DFT-r2SCAN run on oxygen at an interfacial interstitial position in the TiSi(010)/Si(110) contact, impurity sheet density 1.59×10¹⁴ cm⁻² (remark: a nearly equal site gives another shift; the contact is strongly strained; an idealized interface; this method failed its lab check) finished: energy of an interstitial in bulk Si relative to the main interface site = 0.38 eV, energy difference, interfacial interstitial minus principal interface site = 0.00 eV, energy of the interstitial configuration in the interior of the TiSi layer, measured from the primary interface site = 1.69 eV, energy at the Si site in bulk TiSi relative to the main interface site = 1.73 eV
DFT-r2SCAN run on S_Si at the Er3Si5(0001)/Si(111) interface, impurity sheet density 1.3×10¹⁴ cm⁻² (remark: a lone dopant may differ; an idealized interface; this method failed its lab check) finished: energy of an interstitial in bulk Si relative to the main interface site = 2.10 eV, energy on the substitutional site in the interior of Si relative to the main interface site = 2.08 eV, energy for Si-site substitution in the sixth atomic plane of Si with respect to the main interfacial site = 2.05 eV, energy at the substitutional site in the third Si atomic layer relative to the main interface site = 1.87 eV, relative energy when substituting for Si in the first Si atomic layer (main interface site = 0) = 0.90 eV, relative energy (Si site in the 2nd atomic layer of Er3Si5 vs. main interface site) = 0.00 eV
DFT-r2SCAN run on B_Si at the WSi2(110)/Si(001) interface, impurity sheet density 1.12×10¹⁴ cm⁻² (remark: an idealized interface; this method failed its lab check) finished: energy on the substitutional site in the interior of Si relative to the main interface site = 1.14 eV, E(Si site, 7th Si atomic layer) − E(main interface site) = 1.03 eV, energy at the substitutional site in the third Si atomic layer relative to the main interface site = 0.60 eV, solute energy relative to the main interface site (Si site, second atomic layer on the Si side) = 0.73 eV, relative energy when substituting for Si in the first Si atomic layer (main interface site = 0) = 0.00 eV, E(X_Si, interface) − E(X, main interface site) = 0.71 eV
DFT-r2SCAN run on P in place of Ge or Si at the interface of Ge on Si(110), 1.59×10¹⁴ per cm² finished: energy on the substitutional site in the interior of Si relative to the main interface site = -0.03 eV, energy change on moving the impurity from the main interface site to a lattice site in the fifth silicon atomic layer = -0.02 eV, energy at the substitutional site in the third Si atomic layer relative to the main interface site = 0.00 eV, solute energy relative to the main interface site (Si site, second atomic layer on the Si side) = 0.00 eV, relative energy when substituting for Si in the first Si atomic layer (main interface site = 0) = 0.05 eV, relative energy when substituting for Ge in the first Ge atomic layer (main interface site = 0) = 0.09 eV
DFT-HSE06 run on ErAs(001)//GaAs(001) interface (As-terminated), Si_Ga substitutional, impurity sheet density 1.56×10¹⁴ cm⁻² (remark: a nearly equal site gives another shift; a lone dopant may differ; an idealized interface; the same calculation in r2SCAN failed its lab check on Si and Ge) finished: energy at the Ga site in bulk GaAs relative to the main interface site = 1.10 eV, energy of the Ga-site substitutional defect in the fourth atomic layer on the GaAs side, relative to the primary interface site = 0.08 eV, relative energy (Ga site in the 2nd atomic layer of GaAs vs. main interface site) = 0.00 eV
DFT-HSE06 run on Se in place of Sb at the interface of InAs on GaSb(001), 1.33×10¹⁴ per cm² finished: energy at the Sb site in bulk GaSb relative to the main interface site = 0.24 eV, total energy with the impurity replacing Sb in the first atomic layer of GaSb minus that with it at the main interface site = 0.00 eV
DFT-r2SCAN run on Zn in place of Ga or In at the interface of In0.25Ga0.75As on GaAs(001), 1.56×10¹⁴ per cm² finished: energy at the Ga site in bulk GaAs relative to the main interface site = 0.13 eV, E(Ga site, 7th GaAs atomic layer) − E(main interface site) = 0.13 eV, site energy for Ga-site substitution in the third atomic plane of GaAs (referenced to the main interfacial site) = 0.10 eV, total energy with the impurity replacing Ga in the first atomic layer of GaAs minus that with it at the main interface site = 0.08 eV, relative energy (Ga site in the 2nd atomic layer of In0.25Ga0.75As vs. main interface site) = 0.00 eV, energy at the Ga site in bulk In0.25Ga0.75As relative to the main interface site = -0.03 eV
DFT-r2SCAN run on In occupying the Si site at the SiO2/Si(110) boundary, abrupt model, impurity sheet density 1.59×10¹⁴ cm⁻² (remark: energies inside the insulator are largely the cost of charging the slab; an idealized interface; this method failed its lab check) finished: energy on the substitutional site in the interior of Si relative to the main interface site = 0.20 eV, energy change on moving the impurity from the main interface site to a lattice site in the fifth silicon atomic layer = 0.16 eV, energy at the substitutional site in the third Si atomic layer relative to the main interface site = 0.00 eV, solute energy relative to the main interface site (Si site, second atomic layer on the Si side) = 0.02 eV, relative energy when substituting for Si in the first Si atomic layer (main interface site = 0) = 0.32 eV, energy at the Si site in bulk SiO2 relative to the main interface site = 5.33 eV
DFT-HSE06 run on Se_Si at the NiSi(212)/Si(001) interface, impurity sheet density 1.69×10¹⁴ cm⁻² (remark: the contact is strongly strained; an idealized interface; the same calculation in r2SCAN failed its lab check) finished: energy on the substitutional site in the interior of Si relative to the main interface site = 1.59 eV, energy at the substitutional site in the third Si atomic layer relative to the main interface site = 0.33 eV, solute energy relative to the main interface site (Si site, second atomic layer on the Si side) = 0.21 eV, relative energy when substituting for Si in the first Si atomic layer (main interface site = 0) = 0.00 eV, energy at the Si site in bulk NiSi relative to the main interface site = 1.32 eV
DFT-HSE06 run on Ge/Si(110) heterojunction with Li incorporated interstitially at the interface, impurity sheet density 1.59×10¹⁴ cm⁻² finished: energy of an interstitial in bulk Si relative to the main interface site = 0.08 eV, energy difference, interfacial interstitial minus principal interface site = 0.00 eV, energy of an interstitial in bulk Ge relative to the main interface site = -0.02 eV
DFT-HSE06 run on Al substituting for Ge or Si at the Si/Si0.75Ge0.25(001) interface, impurity sheet density 1.66×10¹⁴ cm⁻² (remark: the alloy is an ordered stand-in) finished: energy at the Si site in bulk Si0.75Ge0.25 relative to the main interface site = 0.00 eV, site energy for Si-site substitution in the third atomic plane of Si0.75Ge0.25 (referenced to the main interfacial site) = 0.00 eV, relative energy (Si site in the 2nd atomic layer of Si0.75Ge0.25 vs. main interface site) = 0.01 eV, energy on the substitutional site in the interior of Si relative to the main interface site = 0.18 eV
DFT-r2SCAN run on substitutional Ti on the Ni site at the NiGe(001)/Ge(001) interface, impurity sheet density 1.03×10¹⁴ cm⁻² (remark: the contact is strongly strained; an idealized interface; this method failed its lab check) finished: energy on the substitutional site in the interior of Ge relative to the main interface site = 2.72 eV, energy of the Ni-site substitutional defect in the fourth atomic layer on the NiGe side, relative to the primary interface site = 0.21 eV, relative energy for Ni-site substitution in the 5th NiGe atomic layer (main interface site taken as zero) = 0.00 eV, energy at the Ni site in bulk NiGe relative to the main interface site = 1.18 eV